First-principles data

initially clean Cu(110) after adsorption of 1.4 N atoms per nm² (simulation cell with a 0.72 nm² cross-section parallel to the surface) was studied in r2SCAN+rVV10 (remark: from a provisional projection), where its mean N-Cu ICOHP for added N bonded to 5 Cu equals -2.25 eV and its ⟨ICOBI⟩(N–Cu), added N, CN_Cu = 5 equals 0.31.